First-principles data

CuNCO (Cm, monoclinic) / revTPSS (remark: doubtful) / hole effective mass (harmonic mean over directions) 3.460 mₑ
LaPdZn (Pnma, orthorhombic) / BEEF-vdW / DOS near EF (about ±0.4 eV) 0.689 states/eV per atom